DFT results

## a-In-Ga-O (cation ratio In:Ga = 2:1), O atom (of those within 4 Å) whose 1s level changes most at an O vacancy (charge 0)
r²SCAN results
remark: such values missed their lab check; a learned potential made the glass; some sites may ionize in a larger cell; some sites aren't minima in HSE06; some sites include a lasting rearrangement of the glass
mean magnitude of the ¹⁷O quadrupolar coupling constant C_Q over 29 sites: 3.68 MHz
29-site minimum of the magnitude of C_Q = eQV_zz/h for O-17: 1.68 MHz
highest absolute value of C_Q(¹⁷O) across 29 sites: 6.31 MHz
site-to-site variation in the absolute ¹⁷O quadrupole coupling constant C_Q (1σ, 29 sites): 1.15 MHz
unsigned ¹⁷O QCC (C_Q), avg. of the 4 O(2 In, 1 Ga) sites: 4.99 MHz
unsigned ¹⁷O QCC (C_Q), avg. of the 6 O(2 In, 2 Ga) sites: 3.56 MHz

## glassy InGaZnO4, O atom (of those within 4 Å) whose 1s level changes most at an O vacancy (charge +2)
r²SCAN results
remark: such values missed their lab check; a learned potential made the glass; some sites include a lasting rearrangement of the glass
size of the quadrupole coupling C_Q of ¹⁷O, mean over the 11 sites where it's bonded to 1 In, 1 Ga and 2 Zn: 2.52 MHz

## amorphous In-Zn oxide (In:Zn = 1:2), O atom (of those within 4 Å) whose 1s level changes most at an O vacancy holding one H (charge +1)
HSE06 on r²SCAN geometries results
remark: such values missed their lab check; a learned potential made the glass; some sites include a lasting rearrangement of the glass
unsigned ¹⁷O QCC (C_Q), avg. of the 5 O(1 In, 3 Zn) sites: 2.64 MHz